Computed values

formula & symmetry & method & result & experiment \\
\hline
Ca4SbI5 & Cmmm & r²SCAN+D3 & net magnetization 0.00 μ_B/atom & - \\
orthorhombic CaBe(CO$_{3}$)$_{2}$ & Ibam & HSE06 & formation enthalpy -2.16 eV atom⁻¹ & - \\
SrMg2Bi2 & P-3m1 & r²SCAN+rVV10 & mean atomic volume 31.6 A^3/atom & - \\
trigonal La$_{3}$Mn$_{2}$NbO$_{9}$ & P-3m1 & r²SCAN+U & volumetric mass density 6.29 g/cm^3 & - \\
monoclinic LiCu$_{2}$CoO$_{4}$ & P2/m & r²SCAN+U & formation enthalpy -1.17 eV atom⁻¹ & - \\
CoO2 & I4/m & r2SCAN & bulk modulus B 155 GPa & - \\
Mn2RuPd4Pt5 & Cmmm & r2SCAN & formation enthalpy -0.28 eV atom⁻¹ & - \\
hexagonal U$_{2}$Ni$_{3}$Si & P6$_{3}$/mmc & r2SCAN & maximum local magnetic moment 1.50 μB; volume magnetization μ$_{0M}$ 0.00 T; abs(P(E$_{F}$)) 0.0 %; E(lowest non-FM order) − E(FM) -16 meV per magnetic atom & - \\
tetragonal MnPdHg$_{8}$ & I4mm & r2SCAN & maximum local magnetic moment 4.22 μB; volume magnetization μ$_{0M}$ 0.00 T; abs(P(E$_{F}$)) 0.0 %; E(lowest non-FM order) − E(FM) -74 meV per magnetic atom & - \\
monoclinic RbCuHfTe$_{3}$ & P2$_{1}$/m & HSE06 & theoretical bandgap energy 0.61 eV & - \\
monoclinic NaV$_{2}$SiO$_{6}$ & C2 & r²SCAN+U & mean atomic volume 11.4 A^3/atom & - \\
AuInTe2 & Ibam & r²SCAN+rVV10 & bulk modulus B 23 GPa & - \\
orthorhombic GdTeS & Cmce & PBE & maximum local magnetic moment 6.87 μB; volume magnetization μ$_{0M}$ 0.00 T; E(lowest non-FM order) − E(FM) -4 meV per magnetic atom & - \\
AsI3 & Fdd2 & r²SCAN+D4 & theoretical bandgap energy 2.26 eV & AsI3 (R-3): band gap 2.08 eV (293 K, indirect, optical absorption) \\
orthorhombic CsMoF$_{4}$ & Pmna & PBE & maximum local magnetic moment 1.61 μB; volume magnetization μ$_{0M}$ 0.00 T; E(lowest non-FM order) − E(FM) -75 meV per magnetic atom & - \\
tetragonal TmMg$_{5}$Ir$_{4}$ & P4/m & r2SCAN & mean atomic volume 16.5 A^3/atom & - \\
hexagonal CaCo$_{3}$B$_{2}$ & P6/mmm & r2SCAN & bulk modulus B 200 GPa & - \\
orthorhombic FeGa$_{2}$O$_{4}$ & Imma & r²SCAN+U & formation enthalpy -1.98 eV atom⁻¹ & - \\
orthorhombic RbAg$_{2}$F$_{5}$ & Cmmm & r2SCAN & mean atomic volume 16.1 A^3/atom & - \\
FeVO(PO4) & C2/c & r²SCAN+U & volumetric mass density 4.04 g/cm^3 & - \\
orthorhombic ordered Na$_{0.5}$Li$_{1.5}$Te & Pmn2$_{1}$ & HSE06 & theoretical bandgap energy 3.32 eV & - \\
orthorhombic Mn$_{2}$Pd & Pnma & r2SCAN & mean atomic volume 14.8 A^3/atom & - \\
RbSnCl3 & Pnma & r²SCAN+rVV10 & mean atomic volume 31.4 A^3/atom & - \\
trigonal NaEuMo$_{2}$O$_{8}$ (sodium europium double molybdate) & P-3m1 & r2SCAN & theoretical direct band gap 0.75 eV & - \\
rhombohedral ErI$_{3}$ (erbium(III) iodide) & R-3 & optB86b-vdW & formation enthalpy -1.40 eV atom⁻¹ & formation enthalpy -140 kcal/mol (298 K) \\
Cd(NH2)I & Pmm2 & optB86b-vdW & theoretical monolayer E$_{g}$,dir − E$_{g}$ 0.10 eV; ionisation energy of a free-standing layer 4.51 eV; vacuum level offset ΔE$_{vac}$ between the two sides of an isolated layer 2.39 eV; theoretical band gap increase from bulk to freestanding monolayer -0.38 eV; 2D magnetization M$_{2D}$ of a freestanding layer 0 μB per nm² & - \\
triclinic SbClF$_{8}$ & P-1 & r²SCAN+rVV10 & formation enthalpy -1.81 eV atom⁻¹ & - \\
Ca7SiSb2O2 & I4/mmm & HSE06 & theoretical direct band gap 0.99 eV & - \\
tetragonal TiCrH$_{4}$ & P4/mmm & r2SCAN & mean atomic volume 7.0 A^3/atom & - \\
Zr3Ni2Al9Si2 & I4/mmm & r2SCAN & formation enthalpy -0.54 eV atom⁻¹ & - \\
Li2BeH4 & I-42d & r2SCAN & r2SCAN electronic dielectric constant 3.04 & - \\
monoclinic Na$_{3}$Cu$_{2}$OsO$_{6}$ & C2/m & r2SCAN & volumetric mass density 6.08 g/cm^3; cohesion energy 4.32 eV atom⁻¹ & - \\